First-principles data

CTi<sub>2</sub>Tl MAX phase by r²SCAN => magnetic moment 0.00 μ_B/atom
Co<sub>3</sub>P<sub>4</sub>Si<sub>2</sub>(010) slab [P2<sub>1</sub>/c, No. 14] by r²SCAN => surface formation energy 1.55 J/m²
ordered InAs<sub>0.6</sub>P<sub>0.4</sub> [C2, No. 5] by AMSET (on HSE06's bands) => electron mobility in the photodiode 5698.5 cm²/(V s), hole drift mobility in the photodiode 202.8 cm²/(V s)
AuScO<sub>2</sub> (gold scandium oxide) [R-3m, No. 166], temperature: 300 by r²SCAN => r2SCAN-BTE phonon thermal conductivity at 300 K, maximised over all directions 22.04 W/(m·K), κ<sub>L</sub> (avg., isotopically pure, 300 K, r2SCAN-BTE) 17.67 W/(m·K), fractional four-phonon contribution to the inverse lifetime of heat-carrying phonons at 300 K from Boltzmann transport theory at the r2SCAN level 13.8 %, phonon MFP at 50% of cumulative κ<sub>L</sub> at 300 K from the Boltzmann transport equation with r2SCAN 42.6 nm, BTE-calculated LTC along the a axis at 300 K using r2SCAN 15.47 W/(m·K), r2SCAN lattice thermal conductivity κ<sub>L</sub> in the b direction at 300 K from the phonon Boltzmann equation 15.47 W/(m·K)
Bi<sub>2</sub>Br<sub>2</sub>IPTe<sub>3</sub> [P31m, No. 157] by HSE => calculated VBM–CBM gap 1.39 eV
MgBe<sub>2</sub>H<sub>6</sub> (magnesium beryllium hydride) [P-31m, No. 162] by r²SCAN => mass density 1.31 g cm⁻³, energy above the convex hull of competing phases 78 meV per atom, cohesion energy 2.66 eV/atom
Sc2TeO6 [P42/mnm], temperature: 300 by r²SCAN => c-axis lattice thermal conductivity at 300 K from the Boltzmann transport equation with r2SCAN 18.67 W/(m·K), increase in κ<sub>L</sub> from natural abundance to isotopically pure at 300 K in r2SCAN 1.5 %
LiTi<sub>2</sub>O<sub>3</sub> (lithium titanium oxide) [P4/mmm, No. 123] by r²SCAN (remark: the magnetic order is undecided) => site magnetic moment (max.) 0.30 Bohr magnetons, magnetisation μ<sub>0M</sub> 0.03 T, spin polarization ratio at the Fermi energy (absolute value) 36 %, energy gain of the FM state over the most stable alternative spin configuration -4 meV per magnetic atom
tetrafluorophosphorane (PHF<sub>4</sub>) [P2<sub>1</sub>2<sub>1</sub>2<sub>1</sub>, No. 19] by r2SCAN+rVV10 => magnetic moment 0.00 μ_B/atom
GeKNbO<sub>5</sub> [Pna2<sub>1</sub>, No. 33] by DD-r2SCANH with spin-orbit coupling => calculated VBM–CBM gap 6.53 eV
GeAsSe [Pnna] by r2SCAN+rVV10 => BTE-calculated LTC along the a axis at 300 K using r2SCAN 4.77 W/(m·K), r2SCAN lattice thermal conductivity κ<sub>L</sub> in the b direction at 300 K from the phonon Boltzmann equation 5.24 W/(m·K), c-axis lattice thermal conductivity at 300 K from the Boltzmann transport equation with r2SCAN 0.79 W/(m·K), phonon MFP at 50% of cumulative κ<sub>L</sub> at 300 K from the Boltzmann transport equation with r2SCAN 46.9 nm, κ<sub>L</sub> (avg., isotopically pure, 300 K, r2SCAN-BTE) 3.72 W/(m·K), fractional four-phonon contribution to the inverse lifetime of heat-carrying phonons at 300 K from Boltzmann transport theory at the r2SCAN level 11.0 %
PaNb<sub>3</sub>O<sub>6</sub> (protactinium niobium oxide) [R-3, No. 148] by r²SCAN => calculated direct gap E<sub>g</sub>^dir 0.40 eV, calculated band gap with SOC 0.28 eV
Ba3Ti3O6(BO3)2 [P-62m], start: r²SCAN, carriers: holes by G0W0 from r2SCAN => G₀W₀ quasiparticle hole mass in the direction of smallest mass 2.60 m_e, one-shot GW effective mass of holes in the heaviest direction 15.05 m_e, assured hole DOS mass m<sub>dh</sub> from single-shot GW 5.46 m_e, hole complexity factor (G0W0) 1.6, assured hole Fermi-surface complexity factor N<sub>v</sub>*K* at the G₀W₀ level 1.6
CaSb2O4 [C2/m] by HSE => calculated VBM–CBM gap 3.74 eV
ZrMo<sub>4</sub>O<sub>14</sub> (zirconium molybdenum oxide) [P-1, No. 2] by r2SCAN+rVV10 => total (electronic + ionic) dielectric constant 62.0
Li-Bi compound Li<sub>4</sub>Bi<sub>3</sub> [I4/mmm, No. 139] by r2SCAN, for the best-conducting or the mean polarisation (remark: above a zero of ε1 at 2.67 eV that is too damped to count) => lowest plasmon energy for the most conductive or the average polarisation 13.15 eV